1. rearranged form of amorphous Al2O3 with F, one impact of a neutral 15 eV Ar atom, incident along the normal, aimed at a point 0.1 Å from the highest atom, which is F, on a line that passes 0.07 Å from F 1.3 Å above the top and 0.98 Å from Al at the top, slab at 0 K: r2SCAN molecular dynamics (remark: not checked against measurements; one trajectory, not a mean; a learned potential made the glass) Ar reflection angle (from the surface normal) 49 °, scattering angle of reflected Ar relative to the incident direction 131 °